According to r2SCAN+D3(BJ)-ATM, a 2D sheet of orthorhombic In2 S3 (space group Pbam) (2 layers thick) has an ionization potential of 6.58 eV. At the hybrid DFT (HSE06) level, a (11-20) film of Ca2SF2 (about 10 Å thick (on the ordered crystal's own axes), with Sr for the outermost Ca) shows an ionization potential of 4.62 eV. According to hybrid DFT (HSE06), the (110) tetragonal F1 O4 Rb3 surface (space group I4/mmm) (slab thickness = 11.4 Å) has an ionization potential of 4.04 eV. At the HISS level, a (100) film of SrInAlTe4 (about 12 Å thick (on the ordered crystal's own axes)) shows an ionization potential of 6.23 eV.